Calculated properties

rev-vdW-DF2 run on (101) surface of α-cristobalite SiO2 with 4.9 Q³ silanols/nm², band of the bend of CH bonded to two C and Ir (mixed with the twist of CH2 bonded to two C; the 3rd highest in wavenumber of 8 such; one mode per cell) at the reacting site after the step O-H* + Ir(EtCp)(cod) → O-Ir(cod)* + EtCpH (cod = 1,5-cyclooctadiene), slab model with a cell area of 1.6 nm² (remark: not checked against measurements; the product may have lower forms) finished: surface-normal component of the infrared intensity per cell = 2.2 km/mol